Computed values

hydroxylated (-111) surface of monoclinic HfO2, bearing 2.3 terminal and 2.3 bridging OH groups per square nanometre, reaction (O)2Hf(NEtMe)2* + H2O → (O)2Hf(NEtMe)(OH)* + HNEtMe (co-reactant's ligand exchange; following O-H* + Hf(NEtMe)4 → O-Hf(NEtMe)3* + HNEtMe and then O-H* + O-Hf(NEtMe)3* → (O)2Hf(NEtMe)2* + HNEtMe; the grafted Hf is bonded to three O of the surface), 1.31 nm² surface cell
functional: HSE06-D3(BJ)//r2SCAN+rVV10
remark: r2SCAN+rVV10 missed its lab check on barriers; the path ends above the lowest product, and the step's own rise may be far lower
ΔE‡_overall, largest rise from any state to a subsequent one, desorption step included: 1.42 eV